Calculated properties

## bare (110) face of molybdenum, reaction [CHO2]* + Mo(CO)6 → [CHO2]Mo(CO)5* + CO at a full inhibitor layer of HCOOH (bound by HCOOH → CHO2* + ½ H2; 7.2 per nm²), less one molecule per cell,, surface cell area 1.54 nm²
r2SCAN+rVV10 results
Bader charge of the reacting O atom at the transition state: -1.25 e
Bader charge of the reacting Mo atom at the transition state: 1.43 e
Bader charge of the reacting C atom at the transition state: 0.68 e

## gas-phase ligand exchange Ir(acac)(CO)2 + Al(C2H5)3 → Ir(C2H5)(CO)2 + Al(C2H5)2(acac), acac: acetylacetonate
ωB97X-D3(BJ) results
Ir-C distance (new bond in the first product): 2.08 Å
Ir-C Mayer bond order (new bond in the first product): 0.79
Hirshfeld charge on the Ir in the first product: -0.02 e
Al-O distance (new bond in the second product): 1.85 Å
Al-O Mayer bond order (new bond in the second product): 1.35
Hirshfeld charge on the Al in the second product: 0.49 e

## unpassivated silicon (100) in the p(2×2) tilted-dimer structure, C atom (bonded to H and 2 C) of intact adsorbed hexafluoroacetylacetone (enol), 0.85 nm⁻² coverage
r2SCAN ΔSCF on r2SCAN+rVV10 geometries results
remark: not checked against measurements
initial-state part of the C 1s shift (relative to C bonded to H and 2 C in gaseous Hhfac): -0.13 eV

## gaseous tris(N,N'-diisopropylformamidinato)yttrium (Y(iPr-fmd)3), C atom (bonded to 3 H and C; one of 12 alike), isolated molecular species
PBEsol ΔSCF on r2SCAN+rVV10 geometries results
remark: its lab check passed, but lacked some of these elements
core-level C 1s binding energy (from the vacuum level, calibrated to one measured line): 289.90 eV
core-level C 1s binding-energy shift (relative to C bonded to 4 H in gaseous CH4): -0.94 eV